Computed values

thermal ALD of RhSi on Si-terminated MnP-type RhSi(011) (axes b < a < c) from RhCl3, then SiH4, doses: 10 Pa for 2 s then 100 Pa for 10 s, with 5 s purges by a mean-field microkinetic model on rev-vdW-DF2 (worse than guessing on published processes) (remark: this model missed its lab check; growth from the precursor alone may be false; some by-products' volatility is assumed; saturation is unsure, as dense layers rebuild the surface; by-products leave only because the model's crowding weakens their binding; unlimited, CVD-like growth from an endless supply of gas; the amount may depend on the film's assumed reach; growth may be false, as a reactant would probably just condense) → net Rh growth per cycle at 200 °C 26 atoms/nm², net Si growth per cycle at 200 °C 34 atoms/nm²
gas-phase electron-impact dissociative ionization CH2FCH2 + e⁻ → H⁺ + CH2FCH + 2e⁻, parent molecule: 2-fluoroethyl radical by PBE0-D3(BJ)//ωB97X-D3(BJ) (remark: not checked against measurements; a ground state's spin is unsure) → Eth (thermochemical, 0 K) 18.17 eV
low-cristobalite SiO2(101) with 4.9 single silanol groups per square nanometre, reaction O-Hf(NEtMe)3* + AcOH → O-Hf(NEtMe)2(OAc)* + HNEtMe (co-reactant's ligand exchange; following O-H* + Hf(NEtMe)4 → O-Hf(NEtMe)3* + HNEtMe; the grafted Hf is bonded to one O and one OH of the surface), 1.63 nm² surface cell by ωB97M-V//r²SCAN+rVV10 (remark: not checked against measurements; includes a rearrangement after desorption; other bonds change too) → E_des (product) -0.27 eV
gaseous TaCl3(OH), name: trichloro(hydroxo)tantalum by r²SCAN-D4//ωB97X-D3(BJ) (remark: not checked against measurements) → IE_v 7.35 eV, adiabatic IE 6.61 eV, VEA 0.78 eV, adiabatic electron affinity EA_ad 1.46 eV, vertical detachment energy (VDE) of the anion 2.33 eV
wurtzite GaN doped with 25% Gd on the cation sites, stress-free, one Ga36Gd12N48 SQS, homogeneous ferroelectric reversal along the path through the layered-hexagonal nonpolar reference by r2SCAN (remark: the same calculation in r2SCAN+rVV10 missed its lab check; real films switch at far lower fields) → intrinsic coercive field for forward switching, from the steepest slope of the energy path 28.2 MV/cm, intrinsic Ec from the steepest slope of the path (backward) 26.3 MV/cm
amorphous In-Ga-Zn oxide (In:Ga:Zn = 4:1:1), O atom (neighbours Ga at 1.81 Å (which has 4 O), In at 2.13 Å (6 O), In at 2.18 Å (4 O); 2.62 Å from the defect) at an O vacancy holding one H (charge +1; as H on metal; the missing O was bonded to 3 In and 1 Ga; nearest metals In at 2.1 Å, Ga at 2.2 Å, In at 2.3 Å, In at 2.7 Å and Zn at 3.0 Å) by LAK ΔSCF on r²SCAN geometries (remark: not checked against measurements; a learned potential made the glass; without the cell's charged background, about 0.2 eV higher per unit of positive charge) → oxygen 1s core-level binding energy minus its mean value in the film without defects 0.08 eV
gas-phase reaction WCl5 + SiH3OSiOSiH3 → W(SiCl(OSiH3)2)Cl4, second reactant: a molecular model of a twofold Si, which is a silylene; surface modeled: silica by PBE0-D3(BJ)//ωB97X-D3(BJ) (remark: not checked against measurements; the new group bends back onto the metal, which a surface may not allow; strong spin-orbit coupling is left out; the bond is only partly broken in the product) → ΔrH(298 K) -195.6 kJ mol⁻¹
a-InGaZnO4 (cooling rate 3 K/ps), Zn atom (bonded to 5 O; to 4 O without the defect; 3.73 Å from the defect) at interstitial H (charge -1; as a hydroxyl; nearest metals Ga at 2.4 Å, Zn at 2.5 Å, Zn at 2.6 Å, In at 2.7 Å and In at 2.8 Å) by HSE06 on r²SCAN geometries (remark: such values missed their lab check; a learned potential made the glass; metals trap two of the electrons, and in HSE06 such forms are almost never as stable as charge +1; includes a lasting rearrangement of the glass; the sign means little, as η is near 1) → C_Q (e²qQ/h) of ⁶⁷Zn -10.3 MHz
Hf(NEtMe)4 adsorbed on amorphous Al2O3 with 7.2 OH per nm², molecularly adsorbed at 0.45 per nm² by r²SCAN+rVV10 (remark: not checked against measurements; one small patch, and a learned potential made the glass; the surface is metastable, as it has a lower form; at best metastable, as a reacted form is lower in r2SCAN+rVV10) → ΔE_ads (negative means binding) -1.91 eV
InPd5P in P4/mmm, no. 123, r2SCAN-relaxed structure by r²SCAN + Boltzmann transport with a constant relaxation time (remark: this method missed its lab check on Hall coefficients for a constant mean free path; a component's sign depends on the scattering that is assumed) → weak-field ordinary Hall coefficient at 295 K with the magnetic field along the a axis 2.32 ×10⁻¹⁰ m³/C, low-field ordinary Hall coeff. (295 K, B ∥ c, n-type negative) 4.50 ×10⁻¹⁰ m³/C, 295 K ordinary Hall coeff. (low field, avg. over directions, − for electrons, + for holes) 3.04 ×10⁻¹⁰ m³/C
loss of the acetylacetonate ligand from Al(N(CH3)2)(acac)* to give Al(N(CH3)2)* and acac* on Al/Co-terminated CoAl(110), acac: acetylacetonate by r²SCAN+rVV10//rev-vdW-DF2 (remark: the same calculation in rev-vdW-DF2 missed its lab check; DFT didn't follow the whole path; the slab's lower magnetic state isn't used) → Ea from the adsorbed reactant 0.91 eV
chromium-doped Hf0.5Zr0.5O2 in the polar Pca2_1 phase, Cr on 6.25% of cation sites with compensating V_O on 1.56% of O sites, zero stress, one Hf15Zr15Cr2O63 SQS supercell, coherent switching, oxygen moving across the cation planes, Pbcm pathway by r2SCAN (remark: not checked against measurements) → ferroelectric switching barrier 203.5 meV per formula unit, ΔE between final and initial polarization states, E_final − E_initial, with dopants kept on their original sites 27.9 meV per formula unit, spontaneous polarization Ps (half the switched charge along c) 75.3 μC/cm²